First-principles data

compound	theory	Ga-Cl distance (centre to ligand) [Å]	Ga-O distance (centre to ligand) [Å]	intrinsic atomic orbital charge on the central Ga [e]	Bader charge on the central Ga [e]
gaseous GaCl(OH)2	PBE0-D3(BJ)	2.128	1.755	1.16	1.80